First-principles data

crystal; system; functional; remark; result
Ge3≡Ge• dangling bond near the SiO2/Ge(001) interface; 1.0 Å into the Ge from interface 2; HISS; "one site in one model; one charge is only metastable; the same calculation in HSE06 failed its lab check on Si and SiC"; (+1/0) charge transition level above the Ge VBM -0.37 eV
O-vacancy defect near the interface between GeO2 and Ge(001); 4.8 Å into the amorphous GeO2 from interface 1, at a site bonded to 2 Ge; HISS; "one site in one model; one charge is only metastable; the same calculation in HSE06 missed its lab check"; "(+1/0) charge transition level above the Ge VBM -0.24 eV; (0/-1) charge transition level above the Ge VBM 1.60 eV"
interstitial hydrogen near the HfO2/Ge(001) heterointerface; 0.5 Å into the Ge from interface 2, the lower (001) face of Ge against HfO2, bonded to 1 O at charge +1, bonded to 1 O at charge -1; HISS; "one site in one model; one charge is only metastable; its depth differs with its charge; the same calculation in HSE06 missed its lab check"; (+1/0) charge transition level above the Ge VBM 3.63 eV